Computed values

Calculations on orthorhombic SnInPt2 (Pmmn) with DFT (r2SCAN) yield a ρλ along the worst axis of 16.7 ×10⁻¹⁶ Ω m².
Calculations on ScAg3Al2 (P63/mmc) with DFT (r2SCAN) yield a ρλ along the worst axis of 18.4 ×10⁻¹⁶ Ω m².
Calculations on rhombohedral PbMn3B4O12 (R32) with r²SCAN+U yield a ρλ along the worst axis of 82.8 ×10⁻¹⁶ Ω m² and a transport spin polarisation of 100 %.
Calculations on orthorhombic Ag4Mg4Ba3 (Immm) with DFT (r2SCAN) yield a ρλ along the worst axis of 41.0 ×10⁻¹⁶ Ω m².
Calculations on rhombohedral AuIr2RuLa6 (R3) with DFT (r2SCAN) yield a ρλ along the worst axis of 33.5 ×10⁻¹⁶ Ω m².
With DFT (r2SCAN), we obtain for monoclinic Ga2Ba3Ge2 (C2/m) a ρλ along the worst axis of 69.2 ×10⁻¹⁶ Ω m².
Calculations on tetragonal Co4Nb4Si7 (I4/mmm) with DFT (r2SCAN) yield a ρλ along the worst axis of 25.8 ×10⁻¹⁶ Ω m².
Calculations on monoclinic GaAuSr2 (P2_1/m) with DFT (r2SCAN) yield a ρλ along the worst axis of 79.1 ×10⁻¹⁶ Ω m².